Simulation summary

| Compound | Symmetry | System | Method | Remark | Result |
|---|---|---|---|---|---|
| CaRhBi₂(100) surface | P4/nmm, no. 129 | film 9.0 angstroms in thickness | OFR2 | - | calculated band gap 0.0 eV |
| NaLi₂CrO₄ | I-42m, no. 121 | magnesium on the sodium site (Mg_Na), 1 out of 4 | r2SCAN+rVV10 | - | substitution energy -1.1 eV |
| Cd₅Zn₂STe₆ | P1, no. 1 | bismuth on the tellurium site (Bi_Te) (site 6 of 6), 1 out of 12 | DFT (r2SCAN) | - | lattice constant a 4.432 Å; lattice constant b 7.737 Å; lattice constant c 13.63 Å; mean distance from the doped site to its 4 nearest neighbours 2.779 Å; change in volume per atom 0.476 % |
| BaSiF6 | Fm-3m | neutral F vacancy, 32-atom cell | hybrid DFT (HSE06) | - | calculated widest gap near the Fermi level 5.758 eV; calculated gap between filled and empty levels 2.241 eV; net spin moment of the cell 1 μB; largest spin moment on one atom 0.091 μB |
| Pt₂SSe₂Te | Pm, no. 6 | antimony on the tellurium site (Sb_Te) (site 2 of 2), 1 out of 4 | MS0 | doubtful: it includes the strain energy of another functional's geometry | substitution energy 0.2 eV |
| GaAlAsSb | R3m, no. 160 | - | HSE03 | - | calculated band gap 0.3 eV |
| RbO₈(100) surface | C2/m, no. 12 | film 7.0 angstroms in thickness | TM | - | work function 4.8 eV |
| Ti₁₀PdSb₅ | C2, no. 5 | neutral palladium on the titanium site (Pd_Ti) (6-fold site), 32-site supercell | DFT-LDA | - | density of states within about 0.4 eV of the Fermi level 1.065 states/eV per atom |
| HfW₂MoSi₈ | Fmmm, no. 69 | arsenic on the silicon site (As_Si) (next to 1 Mo, 5 Si and 4 W), 1 out of 16 | rMS-RPBEl | - | density of states within about 0.4 eV of the Fermi level 0.272 states/eV per atom |
| Sc₄Rh₇Ge₆ | Im-3m, no. 229 | hafnium on the scandium site (Hf_Sc), 1 out of 8 | hybrid DFT (HSE06) | - | density of states within about 0.4 eV of the Fermi level 0.324 states/eV per atom |
| Ba₂Mg₁₇ | R-3m, no. 166 | potassium on the barium site (K_Ba), 1 out of 4 | DFT (r2SCAN) | - | density of states within about 0.4 eV of the Fermi level 0.486 states/eV per atom |
| YNiCuSi₂(100) surface | I-4m2, no. 119 | film 9.8 angstroms in thickness | DFT (PBEsol) | - | calculated band gap 0.0 eV |
| plutonium telluride(110) surface | Fm-3m, no. 225 | film 6.5 angstroms in thickness | HSEsol | - | largest spin moment on one atom 5.531 μB |
| TaRuSi | Pnma, no. 62 | neutral tantalum vacancy (V_Ta), 24-site supercell | DFT (r2SCAN) | - | density of states within about 0.4 eV of the Fermi level 0.576 states/eV per atom |
| RuMn₃S₆ | R-3, no. 148 | zinc on the manganese site (Zn_Mn) (site 1 of 2), 1 out of 9 | HSE12s | not the ground state; doubtful | largest spin moment on one atom 4.328 μB |
| 9R-BaRuO3 | R-3m | Se substituting for Ru (site 1 of 2), 1 in 6 | r2SCAN+SOC | - | density of states within about 0.4 eV of the Fermi level 0.547 states/eV per atom |